Crystal  Space group  Method  Remark  Highest phonon wavenumber at q = 0 (without LO–TO splitting) [1/cm]
CoMgCaF6  P-31c, No. 163  r2SCAN+U  without LO-TO splitting  525